crystal & space group & system & method & remark & solute–vacancy binding energy (positive = attractive) [eV] \\
\hline
IrAl & Pm-3m & Bi migration by the vacancy mechanism, on Ir's site, paired with a vacancy of Ir & r2SCAN meta-GGA & not checked against measurements; the ideal crystal is unstable in this method; may not be converged with the cell's size & 0.45 \\